[RPBE//r²SCAN+rVV10] ZnF2(110) with one added ZnF2 unit, reaction Zn(OCH3)2* → Zn(OCH3)2(g) at the added Zn atom (originally bonded to 5 F), surface area of 1.65 nm² per cell (remark: not checked against measurements): E_des(etch product) = 0.76 eV
[r²SCAN ΔSCF on r²SCAN+rVV10 geometries] hydroxylated h-La2O3(0001) with 10.0 OH nm⁻², Al atom (in CH3Al; bonded to C, and to 3 O of the surface) of the adsorbed product of the step O-H* + O-AlMe2* → (O)2AlMe* + CH4 (earlier: AlMe3 monomer binds at O-H and loses Me as CH4), areal coverage of 0.83 per square nanometer (remark: not checked against measurements; one of several forms of this termination; the surface is metastable, as it has a lower form; the product may have lower forms): initial state contribution to the Al 2p3/2 XPS shift relative to Al bonded to 3 C in trimethylaluminium vapour = -1.82 eV
[rev-vdW-DF2] Ta(CH3OH)(CH3O)3(NH) on N-terminated ε-TaN(10-11): nearest surface N distance from adsorbate Ta = 2.08 Å, d_min(Ta_ads-Ta_surf) = 2.96 Å, nearest surface Ta distance from adsorbate O = 2.11 Å, nearest surface Ta distance from adsorbate N = 2.12 Å, largest Ta-O bond length inside the adsorbate = 2.20 Å, largest C-O bond length inside the adsorbate = 1.44 Å
[DD-PBE0 on HSE06 geometries] wurtzite AlN (space group P6_3mc), gallium substituting for aluminum paired with hafnium substituting for aluminum, charge 0, spin 1/2, about C1 symmetry, nucleus: Hf with 5 N at 2.02 to 2.94 Å, part of the defect and with the most spin (remark: hardly checked against measurements for such a metal; the orbital term is left out, and may be large; the isotropic part lacks core polarization): ¹⁷⁷Hf isotropic hyperfine parameter a_iso = 127 MHz, dipolar ¹⁷⁷Hf hyperfine coupling constant T (A∥ = a_iso + 2T) = 25.5 MHz
[r2SCAN] a-InGaO (In:Ga = 3:1), O atom (bonded to 4 In; to 3 In without the defect; 3.23 Å from the defect) at an O vacancy holding one H (charge +1; as H on metal; the missing O was bonded to 4 In; nearest metals In at 2.2 Å, In at 2.3 Å, In at 2.3 Å, In at 2.4 Å and In at 3.6 Å) (remark: not checked against measurements; a learned potential made the glass; without the cell's charged background, about 0.2 eV higher per unit of positive charge; with the core hole its sign may differ): initial-state O 1s core-level binding energy shift relative to the O average in the defect-free film = 0.29 eV, O 1s binding energy shift in the initial-state approximation, relative to the same atom without the defect = 0.39 eV
[r²SCAN on HSE06 geometries] alpha-GaN, lithium substituting for gallium paired with sulfur substituting for nitrogen, charge 0, spin 1/2, about Cs symmetry, nucleus: Ga with 4 N at 1.94 to 1.95 Å, 3.52 Å from the atom with the most spin: ⁶⁹Ga quadrupolar coupling constant CQ = 1.90 MHz, net unpaired spin inside the atomic Voronoi polyhedron = -0.002 electrons
[r²SCAN+rVV10] Si(100)-2×1 slab with the dangling bond of every dimer atom saturated by one H, reaction Si-H* + Ta(OEt)5 → Si-Ta(OEt)4* + EtOH (ligand exchange on a hydrogen-ended surface), in-plane supercell area of 1.18 nm² (remark: not checked against measurements): overall kinetic barrier (largest E_later − E_earlier over all pairs of states, counting desorption) = 1.27 eV
[PBEsol on r²SCAN+rVV10 geometries] free-standing (111) slab of cubic (Fm-3m) ZrO2 with 5 cation layers, NH groups replacing surface oxygen one for one, 2 per 45 Å² on each face (remark: not checked against measurements): ΔE_bulk of the parent phase relative to the m-phase (P21/c) = 143.3 meV per cation
[vdW-DF2] H2O2 on clean Ta(110), coverage 0.81 per nm², reacted: split into 2 × OH (on Ta), 1 O-O bond opened: minimum O-Ta distance between adsorbate O and surface Ta = 2.26 Å
[optB88-vdW//rev-vdW-DF2] reaction Ru(chd)(CO)3* + O* → Ru(CO)3* + cyclo[CH(O)CH2CH2CHCHCH]* on Ru(10-11), chd: 1,3-cyclohexadiene (remark: this method puts whole depositions too far uphill; a ligand is bound by another atom than usual): reaction energy with each species adsorbed separately = 0.55 eV
[r2SCAN] amorphous Ga-Zn oxide (Ga:Zn = 5:1), O atom (bonded to 2 Ga and 1 Zn; 2.73 Å from the defect) at interstitial H (charge +1; as a hydroxyl; nearest metals Ga at 2.3 Å, Zn at 2.3 Å, Ga at 2.6 Å, Ga at 2.7 Å and Ga at 2.8 Å) (remark: such values missed their lab check; a learned potential made the glass; includes a lasting rearrangement of the glass): ¹⁷O quadrupolar coupling constant C_Q = -2.95 MHz, quadrupole asymmetry parameter η = 0.52
[PBEsol] cubic CaF2, interstitial germanium atom, at the energy minimum of the migration path (remark: depends on the cell's size; not checked against measurements): algebraically smallest eigenvalue of Pij, the elastic dipole tensor, in the +2 charge state with EF at the valence-band edge (positive if the crystal expands) = 12.3 eV, intermediate principal value of the elastic dipole tensor (positive = expansive) for charge state +2, Fermi level at the VBM = 12.3 eV, maximum principal elastic dipole, charge +2, EF − E_VBM = 0 (positive for expansion) = 12.8 eV
[r2SCAN] Ru2Al3 (space group I4/mmm), P migration by the interstitial mechanism, at the highest saddle for diffusion within the (001) plane, P next to 3 Al and 2 Ru, host Al displaced off the lattice sites: minimum P-Al distance = 2.08 Å, minimum P-Ru distance = 2.12 Å, off-center displacement of P from the vacancy at the nearest ideal Al site = 1.07 Å, phosphorus hopping distance = 2.18 Å
[r²SCAN+rVV10] p(2×2) asymmetric-dimer reconstruction of clean Ge(100), Zr atom (in C6H18N3Zr; bonded to 3 N, and to 2 Ge of the surface) of the adsorbed product of the step Zr(NMe2)4 → Zr(NMe2)3* + NMe2*, areal coverage of 0.78 per square nanometer (remark: the product may have lower forms): shortest Zr–N bond length = 2.01 Å, d_max(Zr–N) = 2.25 Å, minimum Zr–Ge bond distance to the substrate = 2.72 Å, longest Zr–Ge bond length to the surface = 3.22 Å, height h above the top non-H atom of the adsorbate-free slab = 1.5 Å
[DD-PBE0 on HSE06 geometries] ordered Hf0.5Zr0.5O2 (space group Pc), nitrogen substituting for oxygen paired with scandium substituting for hafnium, polar orthorhombic phase, Hf and Zr in alternate (001) planes, charge +3, spin 1/2, on the O site with 2 Hf and 1 Zr at a mean 2.11 Å, about C1 symmetry, nucleus: Zr with 7 O at 2.09 to 2.31 Å, 3.06 Å from the atom with the most spin (remark: the isotropic part is numerically unsure by about 3 MHz; the isotropic part lacks core polarization): ⁹¹Zr isotropic hyperfine coupling constant = -19.3 MHz
[PBEsol on rescaled r²SCAN geometries] tetragonal TaP (space group I4_1md), unsupported 1.14-nm-thick nanosheet with (001) faces, made, non-symmetric slab, 8 layers of atoms, tantalum-terminated upper face decorated with ordered oxygen adatoms at an areal density of 9 nm⁻² (remark: not checked against measurements): E_ads per O atom (vs. ½ O2, negative = exothermic, ZPE excluded) = -4.62 eV
[HSE06 on r²SCAN geometries] a-GaZnO (Ga:Zn = 2:1), Ga atom (with a share of the trapped electrons; neighbours O at 1.87, 1.89 and 1.94 Å; nearest metal Ga at 2.67 Å; 1.43 Å from the defect) at an O vacancy (charge 0; the missing O was bonded to 2 Ga and 1 Zn; nearest metals Ga at 1.4 Å, Ga at 1.7 Å, Zn at 2.1 Å, Ga at 3.5 Å and Ga at 3.8 Å) (remark: such values missed their lab check; a learned potential made the glass; the sign means little, as η is near 1): C_Q(⁷¹Ga) = -13.4 MHz, quadrupole asymmetry parameter η = 0.90
[rev-vdW-DF2] Si(CH3)2(OC(CH3)(CHC(CH3)(O))) adsorbed on Cu(111): sum of net atomic Bader charges over the adsorbate = -0.07 e, work function change upon adsorption at one adsorbate per 1.41 nm² = -0.94 eV, highest harmonic wavenumber of the adsorbate = 3063 1/cm
[r²SCAN+rVV10 on r²SCAN geometries] Rh atom inserted into amorphous ZrSiO4, q = 0, ensemble mean over amorphous models, lowest-energy site in each (remark: not checked against measurements; a learned potential made the glass): E_sol (ref. bulk Rh) = 2.39 eV, solution energy relative to a free Rh atom = -3.39 eV
[rev-vdW-DF2] reaction Rh(EtCp)(CO)2* + O* → Rh(EtCp)(CO)* + CO2* on Rh(111) precovered with 7.6 O per nm², in-plane cell area 1.57 nm² (remark: this method missed its lab check on clean surfaces' barriers; the layer has a lower arrangement that the search missed; the layer rearranges into a higher form than its reference, and a lower one may exist; the search may have missed a lower arrangement of the layer; the clean surface's cell may differ in width): transition-state destabilization relative to the clean surface, both energies referenced to the gas (positive = less stable) = 1.43 eV
[ωB97X-D3(BJ)] post-reaction complex for the gas-phase ligand metathesis SnCl2 + BBr3 → SnBrCl + BBr2Cl, 2S+1 = 1: entropy relative to the separated reactants at 298 K and 1 bar = -170.0 J/(mol K), d(Sn–Br) of the additional bond between the reactants = 2.74 Å, Sn-Br Mayer bond order (extra bond between the reactants) = 0.53, sum of Hirshfeld charges on the atoms of the first reactant = 0.06 e
[BEEF-vdW on rescaled rev-vdW-DF2 geometries] substitutional Pt on the Si site 2.3 Å below the Mo/Si-terminated (110) surface of tetragonal MoSi2 (remark: the same calculation in rev-vdW-DF2 missed its lab check on pure metals): ΔE_sub (Pt from Pt(s), Si to Si(s)) = 2.08 eV, energy of the impurity at this site relative to the same kind of site 4.5 Å deep (negative means more stable here) = -0.28 eV
[HSE06] regular As-As bond with added H and OH near the interface of Al2O3 on As-terminated In0.5Ga0.5As(001), depth 1.2 Å in the In0.5Ga0.5As, upper As-terminated (001) face against Al2O3, interface 1 (remark: one site in one model): total spin magnetization in charge state -2 = 0.00 μB
[harmonic transition-state theory on r²SCAN+rVV10//rev-vdW-DF2] CH3NH* → CH2NH* + H* on D0₂₃-ZrAl3(110), Al-terminated (remark: the same calculation in rev-vdW-DF2 missed its lab check on barriers): base-10 logarithm of the forward reaction rate constant in s⁻¹ at 200 °C = -9.3, base-10 logarithm of the forward reaction rate constant in s⁻¹ at 300 °C = -5.4, base-10 logarithm of the forward reaction rate constant in s⁻¹ at 400 °C = -2.7, lg(k_rev/s⁻¹) at 300 °C, site-normalised, unit coverages = 2.8